Computed values

Calculations on tungsten impurity at the Σ5 (210)[001] symmetric tilt boundary in fcc copper (dopant on Cu site, 3.5 dopant atoms/nm²) with DFT-r2SCAN yield a minimum W–Cu separation of 2.62 Å, a Bader charge q<sub>B</sub> of the W impurity of 0.64 e and an expansion normal to the boundary relative to the clean boundary of 0.11 Å.